DFT results

- strontium iron oxide (Sr3Fe2O5) in Cmmm, #65: DFT-HSE06 magnetization M 0.80 Bohr magnetons per atom
- AlNiO3 in R3c, on the lattice of TiNiO3: rSCAN magnetization M 0.20 Bohr magnetons per atom